HISS run on Ca₂Rh₂Sb (C2/c, no. 15), (010) facet, 11.3 Å film finished: computed energy gap = 0.00 eV
DFT-HSE06 run on Cs3Rb2AuSb2 (R-3m) finished: computed energy gap = 1.49 eV
DFT-HSE06 run on Cs₂PbBrI₃ (Immm, no. 71) finished: computed energy gap = 2.51 eV
DFT-r2SCAN run on SrMgAu₂Ga₂ (P3̄m1, no. 164) finished: computed energy gap = 0.00 eV
DFT (LDA) run on HgPb2Br4 (C2/m) finished: computed energy gap = 1.41 eV
DFT (LDA) run on CoNiAs (F4̄3m, no. 216), (110) facet, 5.7 Å film finished: computed energy gap = 0.00 eV
BEEF-vdW run on Sn₂ReWS₆Se₂ (Cm, no. 8) finished: computed energy gap = 0.00 eV
r²SCAN+rVV10 run on VSnS₄ (Pmn2₁, no. 31), sheet, 2 layers (remark: doubtful: so small a gap may close between the k-points) finished: computed energy gap = 0.02 eV